Simulation summary

crystal & space group & system & functional & remark & result \\
\hline
scheelite-type LuVO₄ & - & vacancy on the Lu sublattice (v_{Lu}) & r2SCAN with HSE06 band edges & further charges may be stable & zero phonon line (electron capture at charge +1) 2.33 eV \\
monoclinic CuMgInTe₃ & No. 8 & - & GW (G0W0@r2SCAN) & - & computed band gap 1.5 eV \\
CsTiPo2 & C2/c & - & r2SCAN+rVV10 shifted to the HSE06 gap & - & direct absorption at 589 nm 6.8 per μm \\
tetragonal AgIn₅Se₈ & No. 111 & interstitial In (Inᵢ), under the most favorable growth conditions for the defect & r2SCAN+rVV10 with HSE06 band edges & further charges may be stable & formation energy with Fermi level in mid gap -0.06 eV \\
chernovite (YAsO₄) & - & Cl substituting for O (ClO), under the most favorable growth conditions for the defect & r2SCAN with HSE06 band edges & further charges may be stable & formation energy with Fermi level at valence band top (charge +1) -0.64 eV \\
rhombohedral MnZr₆Br₁₂ & No. 148 & - & r2SCAN+rVV10 & - & energy above hull 7 meV/atom; cohesive energy 4.44 eV/atom; density 4.93 g/cm³ \\
orthorhombic La₂RhIrSn₄ & No. 38 & 193Ir nuclear gamma resonance (NGR) spectrum & r²SCAN & - & quadrupole splitting (Ir) -0.23 mm/s; field gradient Vzz (Ir) -1.42 ×10²¹ V/m²; field gradient's asymmetry (Ir) 0.44 \\
monoclinic BaIrAuBi₂ & No. 11 & 197Au nuclear gamma resonance (NGR) spectrum & r2SCAN+rVV10 & - & quadrupole splitting (Au) -0.54 mm/s; field gradient Vzz (Au) -5.04 ×10²¹ V/m²; field gradient's asymmetry (Au) 0.26 \\
orthorhombic Y₂Ni₅Pt₅ & No. 47 & - & r2SCAN + spin-orbit coupling & - & magnetic anisotropy constant 0.034 MJ/m³; magnetic anisotropy energy 0.0081 meV per magnetic atom \\
tetragonal niobium phosphide (001)/tetragonal diplatinum silicide (101) interface & - & - & r2SCAN+rVV10 & the work of separation and contact potential missed their lab checks & work of separation 2.39 J/m²; contact potential -0.40 eV \\
tetragonal Sr₄Mg & No. 87 & - & r²SCAN & - & net magnetic moment 0.0 μB/atom \\
triclinic Ag₂MnAuCl₈ & No. 2 & - & r2SCAN + spin-orbit coupling & - & orbital moments (spins along [0.86 0.78 1], Ag) 0.003 μB; orbital moments (spins along [0.86 0.78 1], Mn) -0.008 μB; orbital moments (spins along [−0.64 1 −0.16], Mn) 0.004 μB \\
hexagonal Ta₄AuSiC₂ & No. 187 & 197Au nuclear gamma resonance (NGR) spectrum & r²SCAN & - & quadrupole splitting (Au) -4.55 mm/s; field gradient Vzz (Au) -42.9 ×10²¹ V/m²; field gradient's asymmetry (Au) 0.00 \\
rhombohedral Ce₂Ir₃Be & No. 166 & - & r²SCAN & - & field gradient Vzz (Ir) 41.9 ×10²¹ V/m²; field gradient's asymmetry (Ir) 0.43; quadrupole coupling size (Ir) 826 MHz; highest NQR line (Ir) 426 MHz \\
monoclinic Hf₂Ni₆Pt & No. 12 & - & r²SCAN & - & field gradient Vzz (Hf) 8.50 ×10²¹ V/m²; quadrupole coupling size (Hf) 693 MHz; highest NQR line (Hf) 138 MHz; field gradient Vzz (Pt) -24.4 ×10²¹ V/m²; field gradient's asymmetry (Pt) 0.71 \\
tetragonal CuMnS₂ & No. 122 & - & r2SCAN + spin-orbit coupling & - & orbital moments (spins along c, Mn) 0.003 μB; orbital moments (spins along c, S) -0.002 μB; orbital moments (spins along a, Mn) 0.002 μB; orbital moments (spins along a, S) -0.003 μB \\
Bi3ScSe6 & P21/m & - & r2SCAN + spin-orbit coupling & The undoped crystal's own electrons and holes change the coefficient by 10 μV/K or more up to 10¹⁹ per cm³ at 600 K and up to 10²⁰ at 900 K, and the second set's often at heavier doping and lower temperature too. Those values, of which some even have their sign reversed, hang on the gap, and on giving electrons and holes the same relaxation time. r2SCAN usually makes a gap too narrow. HSE06 gives these bands a gap of 0.56 eV & undoped Seebeck coefficient (second, 900 K) 20 μV/K \\
orthorhombic HfGeSe₃ & No. 62 & - & r2SCAN+rVV10 and r2SCAN & - & electron polaron mass 0.88 m_e \\
CaYCuAu & Amm2 & - & r²SCAN & - & field gradient Vzz (Au) 16.6 ×10²¹ V/m²; field gradient's asymmetry (Au) 0.00 \\
orthorhombic BaHgGeS₄ & No. 40 & - & r2SCAN+rVV10 & - & quadrupole coupling size (Hg) 271 MHz; highest NQR line (Hg) 141 MHz \\
monoclinic MnAsF₂ & No. 11 & - & r2SCAN+U+rVV10 & - & volume 18 Å³/atom \\
monoclinic Y₆Pt₂AsSe₃ & No. 12 & - & r²SCAN & - & net magnetic moment 0.0 μB/atom \\
NaCr5Se8 & C2/m & - & r²SCAN & - & spin wave stiffness 65 meV Å²; exchange stiffness 1.3 pJ/m \\
orthorhombic V₃Mn₄Ge & No. 47 & - & r2SCAN + spin-orbit coupling & - & magnetic anisotropy constant 0.093 MJ/m³; magnetic anisotropy energy 0.0091 meV per magnetic atom; magnetic anisotropy field 0.44 T \\
tetragonal YIr₄B₄ & No. 86 & - & r²SCAN & - & lowest plasmon 21.63 eV; width of hyperbolic range 0.00 eV \\
orthorhombic RbMgNpTe₃ & No. 63 & - & r2SCAN+rVV10 shifted to the HSE06 gap & - & onset of direct absorption at 10 per μm 2.48 eV; direct absorption at 589 nm 8.9 per μm \\
B2 GdAg & - & - & PBEsol & - & plasma energy (carriers by spin, each) 2.9 eV; states at Fermi level (carriers by spin, each) 0.36 per eV per atom; electron phonon coupling lambda (carriers by spin, each) 0.30; transport electron phonon coupling (carriers by spin, each) 0.33 \\
cubic BaCa₃Au & No. 221 & - & r²SCAN & - & field gradient Vzz (Ca) -4.67 ×10²¹ V/m²; quadrupole coupling size (Ca) 4.60 MHz; highest NQR line (Ca) 0.986 MHz \\
trigonal WMo₂Te₆ & No. 156 & CB electrons & HSE06 + spin-orbit coupling & - & highest power factor over relaxation time (300 K) 19 ×10¹⁰ W/(m K² s); highest power factor over relaxation time (600 K) 43 ×10¹⁰ W/(m K² s); highest power factor over relaxation time (900 K) 63 ×10¹⁰ W/(m K² s) \\
trigonal Mn₃Br₇Cl & No. 156 & - & r²SCAN & - & Curie temperature 181 K; mean field temperature 220 K; Curie Weiss temperature 220 K; magnon bandwidth 38 meV; spin wave stiffness 160 meV Å²; exchange stiffness 2.9 pJ/m \\
tetragonal ScSnO₂F & No. 99 & - & r²SCAN & - & hole polaron mass 4.9 m_e \\
monoclinic CaMo₃(BO₃)₄ & No. 5 & - & r2SCAN+U & - & rms displacement along one axis at 298 K (Ca) 0.092 Å; rms displacement along one axis at 298 K (Mo) 0.060 Å; rms displacement along one axis at 298 K (B) 0.073 Å; rms displacement along one axis at 298 K (O) 0.088 Å \\